Simulation summary

compound & case & theory & remark & reaction barrier [eV] & activation energy of the reverse reaction starting from the adsorbed products [eV] & energetic span of the reaction path, desorption included (largest rise from any state to a later one) [eV] \\
\hline
otherwise H-covered Si(110) & reaction F* + H* → HF(g) (recombinative desorption) at two bonded surface atoms (Si-F and Si-H), 1.25 nm² cell & RPBE//r²SCAN+rVV10 & r2SCAN+rVV10 missed its lab check on barriers & 2.90 & 0.18 & 2.90 \\